Calculated properties

Sr5Si7 (P-62m) was studied in r2SCAN, where its 3p-projected electron count per Si site in the occupied bands equals 3.4 and its Si 3p-band center vs. EF (occupied states) equals -2.89 eV.

Within r2SCAN, orthorhombic SrCoN (Pnma) is found to have a 3d-projected electron count per Co site in the occupied bands of 7.6, a Co 3d-band center vs. EF (occupied states) of -2.59 eV, a 2p-projected electron count per N site in the occupied bands of 4.5 and a N 2p-band center vs. EF (occupied states) of -3.76 eV.

orthorhombic Cs3Cd(NO3)I4 (Pnma) was studied in r²SCAN+rVV10, where its 5p-projected electron count per I site in the occupied bands equals 5.6, its occupied I 5p band centre relative to the VBM equals -0.90 eV, its 2p-projected electron count per O site in the occupied bands equals 4.5 and its occupied O 2p band centre relative to the VBM equals -3.36 eV.

IrPtSb4 (P21/c) was studied in r2SCAN, where its 5p-projected electron count per Sb site in the occupied bands equals 3.2 and its Sb 5p-band center vs. EF (occupied states) equals -3.07 eV.

Within r2SCAN, orthorhombic Y12Co5Sn (Immm) is found to have a 4d-projected electron count per Y site in the occupied bands of 2.1, an Y 4d-band center vs. EF (occupied states) of -1.47 eV, a 3d-projected electron count per Co site in the occupied bands of 7.9, a Co 3d-band center vs. EF (occupied states) of -1.85 eV, a 5s-projected electron count per Sn site in the occupied bands of 1.4 and a Sn 5s-band center vs. EF (occupied states) of -7.51 eV.

orthorhombic CaFeCmO4 (Cmc2_1) was studied in r²SCAN+U, where its 3d-projected electron count per Fe site in the occupied bands equals 5.7, its occupied Fe 3d band centre relative to the VBM equals -5.66 eV, its Cm 6d orbital occupancy per atom equals 1.3, its ε_6d − E_VBM (Cm, occupied states) equals -3.20 eV, its Cm 5f orbital occupancy per atom equals 7.1 and its ε_5f − E_VBM (Cm, occupied states) equals -1.37 eV.

Within r²SCAN+U, trigonal Sr3NiFe2O9 (P-3m1) is found to have a 3d-projected electron count per Ni site in the occupied bands of 8.0, a Ni 3d-band center vs. EF (occupied states) of -3.61 eV, a 3d-projected electron count per Fe site in the occupied bands of 5.6, a Fe 3d-band center vs. EF (occupied states) of -5.75 eV, a 2p-projected electron count per O site in the occupied bands of 5.1 and an O 2p-band center vs. EF (occupied states) of -2.35 eV.

Within r²SCAN+U+rVV10, cubic Fr2MnCl6 (Fm-3m) is found to have a 3d-projected electron count per Mn site in the occupied bands of 5.0, an occupied Mn 3d band centre relative to the VBM of -3.66 eV, a 3p-projected electron count per Cl site in the occupied bands of 5.5 and an occupied Cl 3p band centre relative to the VBM of -1.33 eV.